amorphous SiO₂ with surface densities of 2.1 OSi(CH3)3 and 2.1 OH per nm², O atom (in CO; bonded to C) of reacted CO (turned into C2H3O (with CH3 from the slab, on Si)), at a coverage of 0.69/nm² by r2SCAN+rVV10 (remark: one small patch, and a learned potential made the glass; the surface is metastable, as it has a lower form; other products may be lower) → bond length O-C 1.22 Å, height above the adsorbate-free surface's top heavy atom 0.5 Å
fluorinated bixbyite In2O3(111), with 3.4 bridging F per nm², O atom (in C5H7O2; bonded to C, and to In of the surface; one of 2 alike) of reacted acetylacetone (enol) (split into C5H7O2 (on In) and H (on O)), coverage 0.56 per nm² by r2SCAN+rVV10 (remark: other products may be lower) → bond length O-C 1.28 Å, bond length O-In (to the surface) 2.21 Å, height above the adsorbate-free surface's top heavy atom 0.2 Å
clean Ge(100)-p(2×2) with buckled dimers, O atom (in C4H10AlO; bonded to C and Al, and to Ge of the surface) of the adsorbed product of the step AlMe2(OiPr) → AlMe(OiPr)* + Me*, at a coverage of 0.78/nm² by r2SCAN+rVV10 (remark: the product may have lower forms) → bond length O-C 1.46 Å, bond length O-Al 1.80 Å, bond length O-Ge (to the surface) 2.03 Å, height above the adsorbate-free surface's top heavy atom 1.1 Å
hydroxylated hexagonal La₂O₃(0001) with a surface OH concentration of 10.0 × 10¹⁴ cm⁻², O atom (in C4H10AlO; bonded to C and Al, and to La of the surface; accepting 2 H bonds from O) of the adsorbed product of the step O-H* + AlMe2(OiPr) → O-AlMe(OiPr)* + CH4, at a coverage of 0.83/nm² by r2SCAN+rVV10 (remark: one of several forms of this termination; the surface is metastable, as it has a lower form; the product may have lower forms) → bond length O-C 1.43 Å, bond length O-Al 1.79 Å, bond length O-La (to the surface) 3.03 Å, shortest hydrogen-bond length from H to its acceptor (accepted from O) 2.08 Å, height above the adsorbate-free surface's top heavy atom 1.2 Å
bare Pd(111), O atom (in CO; bonded to C) of the adsorbed product of the step CoCp(CO)2 → Co(C5H5)(CO)* + CO*, coverage 0.95 per nm² by r2SCAN+rVV10 (remark: may be in another magnetic state; the product may have lower forms) → bond length O-C 1.18 Å, height above the adsorbate-free surface's top heavy atom 2.5 Å